{"compound": "Ag3Al5", "space_group": "Cmm2", "method": "GGA-PBEsol", "ΔEf [eV atom⁻¹]": -0.05}
{"compound": "antimony sulfochloride (SbSCl)", "space_group": "C2/m", "method": "HSE03", "calculated minimum direct band gap [eV]": 2.246}
{"compound": "BeZnGe2N4", "space_group": "I-4", "system": "at 4.5 GPa", "method": "r2SCAN+D3(BJ)+SOC", "average volume per atom [Å3/atom]": 9.9}
{"compound": "RbBeP", "space_group": "P-6m2", "method": "r²SCAN", "ΔEf [eV atom⁻¹]": -0.50}
{"compound": "LiGeNO", "space_group": "R3m", "method": "HSE06+BSE", "binding energy of the lowest zero-momentum exciton [eV]": 0.429, "lowest optically allowed excitonic transition energy [eV]": 3.688, "real part of the complex refractive index at 589 nm with excitonic effects": 2.060}
{"compound": "ordered NbMo0.5W0.5", "space_group": "Ama2", "method": "WC", "remark": "doubtful: it includes the strain energy of another functional's geometry", "formation energy referenced to the Pm-3n phases of Nb3W and Mo3W [meV atom⁻¹]": -20.38}
{"compound": "As4Se3SCl4", "space_group": "Cm", "method": "rSCAN", "remark": "doubtful: it includes the strain energy of another functional's geometry", "ΔEf [eV atom⁻¹]": -0.40}
{"compound": "ordered LiTa0.5Nb0.5Se3", "space_group": "R3", "method": "HISS+SOC", "calculated electronic band gap [eV]": 1.28}
{"compound": "2-manganese tetraphosphide", "space_group": "P-1", "system": "-1% biaxial strain in the (010) plane", "method": "HSE", "lowest zone-centre optic mode frequency (negative when imaginary) [1/cm]": 175.7}
{"compound": "SnSb2Se2Te2", "space_group": "R3m", "method": "LDA", "average volume per atom [Å3/atom]": 28.7}
{"compound": "AlSeH", "space_group": "P1", "system": "on the lattice of GaSeH", "method": "HSE06+D3(BJ)", "calculated minimum direct band gap [eV]": 3.748}
{"compound": "RbAu2AsSe4", "space_group": "I222", "system": "at 1.5 GPa", "method": "LDA", "remark": "doubtful: it relaxed to a cell whose proportions differ from the given one's by over 8%", "average volume per atom [Å3/atom]": 25.4}
{"compound": "Al2NP", "space_group": "Pmc2_1", "system": "-4.5% uniaxial strain along [010]", "method": "GGA-PBEsol", "strain energy Es [meV atom⁻¹]": 14.90, "uniaxial stress (+ tensile, − compressive) [GPa]": -6.947}
{"compound": "calcium magnesium oxide (CaMgO2)", "space_group": "P4/nmm", "method": "SevenNet-l3i5 (machine-learned potential)", "ΔEf [eV atom⁻¹]": -2.60}
{"compound": "CsRbO2Cl", "space_group": "Cm", "method": "HSE", "bulk modulus [GPa]": 15}
{"compound": "B3PAsSb", "space_group": "P3m1", "system": "at 8 GPa", "method": "sX-LDA", "average volume per atom [Å3/atom]": 13.2}
{"compound": "LaPdGa", "space_group": "C2/m", "method": "LDA", "density of states within about 0.2 eV of the Fermi energy [states/eV per atom]": 0.682}
{"compound": "Ag2HgSiO4", "space_group": "I-42m", "method": "AM05", "density of states within about 0.2 eV of the Fermi energy [states/eV per atom]": 0.314}
{"compound": "VCo2", "space_group": "Immm", "method": "GGA-PBEsol", "bulk modulus [GPa]": 242}
{"compound": "SrMnAs", "space_group": "P4/nmm", "method": "HSE06+D3(BJ)", "remark": "not the ground state; doubtful: it relaxed to a cell whose proportions differ from the given one's by over 8%", "aggregate shear-wave velocity VS [km s⁻¹]": 2.701, "Debye temperature from elastic constants [K]": 312.8}
{"compound": "Zr3NiO", "space_group": "Cmcm", "method": "r²SCAN", "longest center-to-vertex distance in the O coordination polyhedron [Å]": 2.311}
{"compound": "Mg3Zn5Ge4", "space_group": "P-43m", "method": "r²SCAN", "ΔEf [eV atom⁻¹]": -0.09}
{"compound": "wurtzite-derived Mg2SbN3", "method": "r²SCAN", "lowest zone-centre optic mode frequency (negative when imaginary) [1/cm]": 139.4, "average κL at 300 K [W/m·K]": 39.74, "average κL at 300 K (isotopically pure) [W/m·K]": 41.24}
{"compound": "MgLaAg2Zn2", "space_group": "P-3m1", "method": "HSE", "average volume per atom [Å3/atom]": 21.4}